{"formula": "an interstitial O2 molecule in amorphous In-Ga-Zn oxide (In:Ga:Zn = 4:2:3)", "case": "at a site beside a void where it rests at charge 0 as a triplet O2 molecule, with O bonded to no metal, and O bonded to In at 2.59 Å, Fermi level at the conduction band minimum, against O2 gas", "xc": "DD-PBE0", "remark": "a learned potential made the glass; not checked against measurements, and a related check on crystals missed; without dispersion; one site in one model; includes a lasting rearrangement of the glass", "formation energy of the defect in the -1 charge state [eV]": -0.15}
{"formula": "gaseous RhCp(NH3)", "case": "name: ammine(cyclopentadienyl)rhodium", "xc": "PBE0-D3(BJ)//ωB97X-D3(BJ)", "remark": "not checked against measurements; the ion is at best metastable; a dipole-bound anion wouldn't show in this basis", "AEA with rearrangement upon electron attachment [eV]": 0.05}